DFT results

As2HgO6 in P-31m by QSGW with the vertex -> fundamental gap from vertex-corrected quasiparticle self-consistent GW 3.87 eV, vertex-corrected QSGW direct band gap 4.59 eV
Li4TaO4 in I4/m by r2SCAN -> V/N 10.6 Å3/atom
AlGeTe3 in R-3 by r2SCAN+rVV10 -> shear modulus 18 GPa, Young modulus 45 GPa
F4MgSr in Cmc21 by an optimally tuned hybrid (PBE-based) -> optimally tuned αSR 45.8 %, spread of the WF selected for tuning 0.62 Å²